Computed values

r2SCAN gives monoclinic Cu4Ag2PdIn3Sn2 (Pm) (+3% uniaxial strain along [001], other dimensions held) a mean distance to the nearest neighbour of 2.615 Å, a shortest distance from Sn to its first shell of neighbours of 2.557 Å and a longest distance from Sn to its first shell of neighbours of 3.320 Å. r2SCAN predicts that LaCuZnGe2 (I-4m2) (on the lattice of SrCuZnGe2) has a mean distance to the nearest neighbour of 2.676 Å and a mean distance from the La site to its 16 nearest neighbours of 3.333 Å. HSE06 gives trigonal Pb5CdSe3Te3 (P3m1) (on the lattice of Pb5ZnSe3Te3) a mean distance to the nearest neighbour of 3.091 Å and a mean distance from the Cd site to its 6 nearest neighbours of 2.993 Å. PBEsol gives TiCo2P2 (I4/mmm) (on the lattice of ZrCo2P2) a mean distance to the nearest neighbour of 2.317 Å and a mean distance from the Ti site to its 16 nearest neighbours of 2.886 Å. r2SCAN gives tetragonal Au2In4Sn (I4mm) (-3.6% uniaxial strain along [001], other dimensions held) a mean distance to the nearest neighbour of 3.006 Å, a shortest distance from In to its first shell of neighbours of 2.952 Å and a longest distance from In to its first shell of neighbours of 3.679 Å. r2SCAN predicts that trigonal RaMgSbH (P3m1) (on the lattice of RaMgAsH) has a mean distance to the nearest neighbour of 2.276 Å and a mean distance from the Sb site to its 3 nearest neighbours of 2.689 Å. r2SCAN predicts that VNi5 (C2/m) (on the lattice of TiNi5) has a mean distance to the nearest neighbour of 2.477 Å and a mean distance from the V site to its 12 nearest neighbours of 2.499 Å. r2SCAN gives tetragonal TaRh2Al (P4/mmm) (-3% uniaxial strain along [110], other dimensions held) a mean distance to the nearest neighbour of 2.575 Å, a shortest distance from Rh to its first shell of neighbours of 2.518 Å and a longest distance from Rh to its first shell of neighbours of 3.115 Å. r2SCAN predicts that monoclinic ScAlN2 (C2/m) (on the lattice of InAlN2) has a mean distance to the nearest neighbour of 2.124 Å and a mean distance from the Sc site to its 6 nearest neighbours of 2.238 Å. r2SCAN gives rhombohedral In3Al2N2P3 (R3m) (-3% biaxial strain in the (0001) plane, other dimensions held) a mean distance to the nearest neighbour of 2.181 Å, a shortest distance from In to its first shell of neighbours of 2.139 Å and a longest distance from In to its first shell of neighbours of 2.517 Å. r2SCAN predicts that tetragonal Ta5Hf3 (P4/mmm) (on the lattice of Ta5Nb3) has a mean distance to the nearest neighbour of 2.815 Å and a mean distance from the Hf site to its 8 nearest neighbours of 2.909 Å. r²SCAN+D3(BJ) predicts that trigonal Hf5S2Se6Te2 (P3m1) (+2.4% biaxial strain in the (0001) plane, other dimensions held) has a mean distance to the nearest neighbour of 2.677 Å, a shortest distance from Te to its first shell of neighbours of 2.880 Å and a longest distance from Te to its first shell of neighbours of 2.890 Å. r2SCAN gives T′-La2CuO4 (I4/mmm) (+1.8% shear strain between [001] and [110]) a mean distance to the nearest neighbour of 2.208 Å, a shortest distance from O to its first shell of neighbours of 1.996 Å and a longest distance from O to its first shell of neighbours of 2.375 Å. r2SCAN predicts that antiperovskite Lu3AlC (Pm-3m) (on the lattice of Lu3TlC) has a mean distance to the nearest neighbour of 2.578 Å and a mean distance from the Al site to its 12 nearest neighbours of 3.366 Å. HSE06 predicts that tetragonal K2NiH4 (I4/mmm) (+2.25% shear strain between [001] and [100]) has a mean distance to the nearest neighbour of 1.888 Å, a shortest distance from Ni to its first shell of neighbours of 1.534 Å and a longest distance from Ni to its first shell of neighbours of 1.534 Å. HSE06 predicts that monoclinic MgMnMo2O8 (P2) (+1% biaxial strain in the (010) plane, other dimensions held) has a mean distance to the nearest neighbour of 1.857 Å, a shortest distance from O to its first shell of neighbours of 1.765 Å and a longest distance from O to its first shell of neighbours of 2.193 Å. r2SCAN gives tetragonal HfCo2Ni2Al3 (P-4m2) (on the lattice of HfCo2Ni2Ga3) a mean distance to the nearest neighbour of 2.513 Å and a mean distance from the Al site to its first shell of neighbours of 2.608 Å. r2SCAN gives hexagonal SrAgSb (P-6m2) (on the lattice of BaAgSb) a mean distance to the nearest neighbour of 3.079 Å and a mean distance from the Sr site to its 12 nearest neighbours of 3.655 Å. rVV10 predicts that trigonal VSn4Te10 (P-3m1) (-3% uniaxial strain along [11-20], other dimensions held) has a mean distance to the nearest neighbour of 2.983 Å, a shortest distance from V to its first shell of neighbours of 2.807 Å and a longest distance from V to its first shell of neighbours of 2.821 Å. r2SCAN gives ε-Cu3Sn (Pmmn) (+3% shear strain between [010] and [100]) a mean distance to the nearest neighbour of 2.605 Å, a shortest distance from Cu to its first shell of neighbours of 2.582 Å and a longest distance from Cu to its first shell of neighbours of 2.966 Å. r2SCAN predicts that PtCu6 (R-3) (on the lattice of NiCu6) has a mean distance to the nearest neighbour of 2.470 Å and a mean distance from the Pt site to its 12 nearest neighbours of 2.535 Å. r2SCAN predicts that Nb15V (Cmmm) (+4.5% shear strain between [001] and [100]) has a mean distance to the nearest neighbour of 2.772 Å, a shortest distance from V to its first shell of neighbours of 2.735 Å and a longest distance from V to its first shell of neighbours of 2.851 Å. r2SCAN gives La2RhIn4Ge2 (I4/mmm) (on the lattice of La2RhAl4Ge2) a mean distance to the nearest neighbour of 2.741 Å and a mean distance from the In site to its 11 nearest neighbours of 2.955 Å. PBEsol predicts that TaFePt2 (I4/mmm) (spins 120° spiral) has a mean distance to the nearest neighbour of 2.706 Å.